First-principles data

Formula, Case, Method, Remark, Energy barrier from the adsorbed reactants to the transition state [eV], "Largest forward energy span between any two states of the reaction profile, including desorption [eV]"
α-cristobalite SiO₂(101) surface with 4.9 single silanols/nm², "etch step (*O)SiF(CH3)2 + HF(g) + NH3(g) → *OH + NH3(g) + SiF2(CH3)2(g) (HF breaking the last Si-O back bond, with NH3 as the proton's relay), cell area 1.63 nm²", r²SCAN+rVV10, this method missed its lab check on barriers; a barrierless path may exist; a higher saddle may lie on the way; a proton is already shared or passed in the adsorbed state, 0.97, 1.80